compound & symmetry & system & method & remark & result \\
\hline
HfZr4NbN6 & P3m1 & P substituting for N (site 6 of 6), 1 in 18 & HSE03 & - & density of states N(E) averaged over approximately E_F ± 0.4 eV 0.291 states/eV per atom \\
tetragonal Nb₈AgAu₂₃ & No. 107 & - & HSE06 & - & density of states N(E) averaged over approximately E_F ± 0.4 eV 0.456 states/eV per atom \\
K3Ta2PbO9 & P-3m1 & Y substituting for K (site 1 of 2), 1 in 6 & r2SCAN+SOC & - & density of states N(E) averaged over approximately E_F ± 0.4 eV 0.000 states/eV per atom \\
tetragonal Li₄IrO₅ & No. 87 & - & r2SCAN & - & density of states N(E) averaged over approximately E_F ± 0.4 eV 0.474 states/eV per atom \\
rhombohedral Sc₈CN₃ & No. 166 & substitutional Hf impurity at the Sc site (Hf(Sc)) (next to 3 N), 1/16 substitution & PBEsol & - & density of states N(E) averaged over approximately E_F ± 0.4 eV 0.673 states/eV per atom \\
orthorhombic LaIr₂Al₃ & No. 63 & neutral Al interstitial (Alᵢ), 24-atom supercell & r2SCAN & - & density of states N(E) averaged over approximately E_F ± 0.4 eV 0.398 states/eV per atom \\
Pd4Ag & R-3m & neutral Pd vacancy (next to 12 Pd), 35-atom cell & HSE06 & - & density of states N(E) averaged over approximately E_F ± 0.4 eV 0.923 states/eV per atom \\
trigonal Sr₃HfV₂O₉ & No. 164 & substitutional Bi impurity at the vanadium site (Bi(V)), 1/4 substitution & PBEsol & - & density of states N(E) averaged over approximately E_F ± 0.4 eV 0.200 states/eV per atom; spin polarisation of the electronic states near the Fermi level 33.68 %; cell spin magnetic moment 1.998 μB; largest local spin magnetic moment μ_spin 0.805 μB \\
Ba2Mg4Sn3Sb & P-4m2 & Ge substituting for Sb, 1 in 4 & r2SCAN+SOC & doubtful & density of states N(E) averaged over approximately E_F ± 0.4 eV 0.232 states/eV per atom \\
tetragonal TaNi₁₄Zn & No. 123 & neutral Ta-on-Ni antisite (Ta(Ni)) (site 2 of 5), 32-atom supercell & PBEsol & - & density of states N(E) averaged over approximately E_F ± 0.4 eV 1.234 states/eV per atom; spin polarisation of the electronic states near the Fermi level -28.25 %; largest local spin magnetic moment μ_spin 0.695 μB \\
δ-Pd₂Al₃ & No. 164 & substitutional Cu impurity at the Al site (Cu(Al)) (11-fold site), 16.7% Cu-doped & AM05 & - & density of states N(E) averaged over approximately E_F ± 0.4 eV 0.351 states/eV per atom \\
cubic LiSr₂RuO₆ & No. 225 & neutral Li-on-Ru antisite (Li(Ru)), 40-atom supercell & PBEsol & - & density of states N(E) averaged over approximately E_F ± 0.4 eV 0.628 states/eV per atom \\